Calculated properties

| Crystal | System | Functional | Remark | Breaking C–C bond length in the transition state [Å] | Imaginary frequency of the transition state (magnitude, rigid slab) [cm-1] | Bader charge on the adsorbate in the transition state (net) [e] | E_ZPE(TS) − E_ZPE(IS) [eV] |
|---|---|---|---|---|---|---|---|
| CH2CO* dissociation into CH2* and CO* on Ir(100) | - | rev-vdW-DF2 | - | 1.65 | 201 | -0.23 | -0.06 |
| C2H2* → 2 CH* step on the Al/Co-terminated CoAl(110) surface at a precoverage of 4.4 AlCl per nm² | 0.91 nm² cell | rev-vdW-DF2 | the barrier may be too high, as the path starts above the reactants' lowest state | 2.12 | 300 | -1.98 | -0.07 |